First-principles data

- Sc4AlGaN6 (C2/m), (010) surface, 13.8 Å film: DFT (PBE) ionization potential (IP) 3.33 eV
- LaZnSbO, (100) surface slab, slab thickness of about 8 Å, indexed in the ordered cell, Sb atoms nearest the surface replaced with P: DFT (PBEsol) ionization potential (IP) 2.81 eV
- ordered Al0.5In0.25Ga0.25Se, Vac_Se⁰ (next to 2 Al and 1 Ga) in a sheet, 32-site supercell: DFT (PBE) (remark: doubtful) ionization potential (IP) 5.58 eV
- rock salt CsF (110) (Fm-3m), 12.6 Å thick film: DFT (PBEsol) ionization potential (IP) 5.22 eV
- Ga2SeS (P3m1), sheet, 1 layer: PBE+D3(BJ) (remark: doubtful) ionization potential (IP) 6.16 eV
- tetragonal Na4MgTe2Cl2 (100) (I4/mmm), 11.8 Å thick film: DFT (PBE) ionization potential (IP) 4.30 eV
- hexagonal ordered Si0.5Ge0.5 (0001) (P6_3/mmc), H-passivated thin film, t = 12.8 Å: DFT (PBEsol) ionization potential (IP) 4.51 eV
- 1T-HfS2 (P-3m1), freestanding sheet, 2-layer-thick film: HSE06@PBE ionization potential (IP) 6.86 eV